At the PET-MAD-S 1.6 (machine-learned potential) level, theta-TaN in P-6m2 shows a wavenumber of the lowest-lying optical phonon at the Brillouin zone centre (negative if imaginary) of 496.4 cm⁻¹.